According to r2SCAN+U, rhombohedral Sr2FeRhO6 in #148 has a plasma energy of 2.24 eV, an rms Fermi velocity ⟨v_F²⟩^(1/2) of 2.82 ×10⁵ m/s, a ρ0λ product of 29.9 ×10⁻¹⁶ Ω m², a min. plasma freq. of 2.23 eV, a maximum Drude plasma frequency of 2.25 eV and a ρ × λ (best axis) of 29.5 ×10⁻¹⁶ Ω m².
At the DFT (r2SCAN) level, hexagonal BaRhAl9 in #194 shows a plasma energy of 3.58 eV, an rms Fermi velocity ⟨v_F²⟩^(1/2) of 4.80 ×10⁵ m/s, a ρ0λ product of 21.0 ×10⁻¹⁶ Ω m², a min. plasma freq. of 3.58 eV, a maximum Drude plasma frequency of 3.60 eV and a ρ × λ (best axis) of 20.6 ×10⁻¹⁶ Ω m².
According to DFT (r2SCAN), orthorhombic Zr5Ir2Bi2 in #64 has a plasma energy of 2.31 eV, an rms Fermi velocity ⟨v_F²⟩^(1/2) of 2.44 ×10⁵ m/s, a ρ0λ product of 24.5 ×10⁻¹⁶ Ω m², a min. plasma freq. of 1.86 eV, a maximum Drude plasma frequency of 2.56 eV and a ρ × λ (best axis) of 19.8 ×10⁻¹⁶ Ω m².
According to DFT (r2SCAN), trigonal K3CeTa2O9 in #164 has a plasma energy of 1.43 eV, an rms Fermi velocity ⟨v_F²⟩^(1/2) of 1.74 ×10⁵ m/s, a ρ0λ product of 44.6 ×10⁻¹⁶ Ω m², a min. plasma freq. of 1.28 eV, a maximum Drude plasma frequency of 1.50 eV and a ρ × λ (best axis) of 41.0 ×10⁻¹⁶ Ω m².
According to DFT (r2SCAN), Cr2Pt9Sb in P4/mmm has a plasma energy of 3.24 eV, an rms Fermi velocity ⟨v_F²⟩^(1/2) of 2.46 ×10⁵ m/s, a ρ0λ product of 13.4 ×10⁻¹⁶ Ω m², a min. plasma freq. of 2.53 eV, a maximum Drude plasma frequency of 3.54 eV and a ρ × λ (best axis) of 11.6 ×10⁻¹⁶ Ω m².
At the DFT (r2SCAN) level, tetragonal CaIr4Zn8 in #139 shows a plasma energy of 5.68 eV, an rms Fermi velocity ⟨v_F²⟩^(1/2) of 7.89 ×10⁵ m/s, a ρ0λ product of 12.6 ×10⁻¹⁶ Ω m², a min. plasma freq. of 4.63 eV, a maximum Drude plasma frequency of 6.14 eV and a ρ × λ (best axis) of 11.1 ×10⁻¹⁶ Ω m².
At the DFT (r2SCAN) level, LaZn6Ga2 in P4/mmm shows a plasma energy of 5.49 eV, an rms Fermi velocity ⟨v_F²⟩^(1/2) of 8.91 ×10⁵ m/s, a ρ0λ product of 15.6 ×10⁻¹⁶ Ω m², a min. plasma freq. of 5.48 eV, a maximum Drude plasma frequency of 5.51 eV and a ρ × λ (best axis) of 14.4 ×10⁻¹⁶ Ω m².
According to DFT (r2SCAN), CaZn3Ge2 in C2/m has a plasma energy of 3.03 eV, an rms Fermi velocity ⟨v_F²⟩^(1/2) of 5.79 ×10⁵ m/s, a ρ0λ product of 34.0 ×10⁻¹⁶ Ω m², a min. plasma freq. of 1.78 eV, a maximum Drude plasma frequency of 3.89 eV and a ρ × λ (best axis) of 22.4 ×10⁻¹⁶ Ω m².